Simulation summary

- polar orthorhombic HfO2 (space group Pca21, No. 29), substitutional F impurity at the O site adjacent to a substitutional Sr impurity at the Hf site, global-minimum configuration found for each charge state: hybrid DFT (HSE06) (remark: not checked against measurements) minimum principal component of the elastic dipole tensor, charge state -1, Fermi level at the valence band maximum (positive for expansion) 14.3 eV, intermediate principal value of the elastic dipole tensor (positive = expansive) for charge state -1, Fermi level at the VBM 17.0 eV, P_max(q = -1, EF = E_VBM), largest eigenvalue of the elastic dipole tensor (positive = expansion) 24.2 eV
- alpha-Al2O3, substitutional Hf impurity at the Al site adjacent to an O-site vacancy, global-minimum configuration found for each charge state: DFT (r2SCAN) (remark: the spin is unsure; the supercell may bias an open shell's anisotropy; not checked against measurements) minimum principal component of the elastic dipole tensor, charge state -1, Fermi level at the valence band maximum (positive for expansion) 7.0 eV, intermediate principal value of the elastic dipole tensor (positive = expansive) for charge state -1, Fermi level at the VBM 17.1 eV, P_max(q = -1, EF = E_VBM), largest eigenvalue of the elastic dipole tensor (positive = expansion) 22.9 eV